Within PBEsol, AlO6Y3 (Cmc21) (under 9 GPa) is found to have an enthalpy difference with respect to the R3 structure of -87.87 meV/atom.